DFT results

CrCo<sub>3</sub> in Pm-3m, lattice parameters set to CrPd<sub>3</sub> values by OFR2 => net magnetization 1.27 Bohr magnetons per atom
Co5PtNi2 in I4/mmm by PBEsol => net magnetization 1.26 Bohr magnetons per atom
B2 CoFe in Pm-3m by LDA => net magnetization 2.13 Bohr magnetons per atom; vs experimental value: saturation moment per atom 2.35 μB (CuZn type, 0 K, ordered state)
Cs<sub>2</sub>PuCl<sub>6</sub> (dicesium hexachloroplutonate) in P-3m1, under biaxial strain of +1.6% in the (11-20) plane by HSE06 => net magnetization 0.44 Bohr magnetons per atom
MnS<sub>2</sub> (manganese disulfide) in R-3m, under biaxial strain of +3.6% in the (0001) plane by optB88-vdW => net magnetization 1.00 Bohr magnetons per atom
Cd<sub>2</sub>MnI<sub>2</sub>Cl<sub>4</sub> in C2/m by MS2 => net magnetization 0.56 Bohr magnetons per atom
NiPd<sub>3</sub>Ag in C2/c by r2SCAN => net magnetization 0.32 Bohr magnetons per atom
CrPt2Ni in P4/mmm by PBEsol => net magnetization 0.57 Bohr magnetons per atom